DFT results

Calculations on C4 Ti2 V3 in C2/m, No. 12 (under 12 GPa pressure) with SOGGA yield a V/N of 10 Å³/atom.

With r2SCAN, we obtain for Rb2Cd2OSe2 in C2/m a V/N of 27 Å³/atom.

Calculations on Al3 Cu1 Ti2 in Cmmm, No. 65 with EAM (force field) (remark: doubtful: it relaxed to a cell whose proportions differ from the given one's by over 8%) yield a V/N of 16 Å³/atom.

Calculations on Al2 Ca1 Pt1 Zn1 in I4mm, No. 107 with r2SCAN-L yield a V/N of 19 Å³/atom.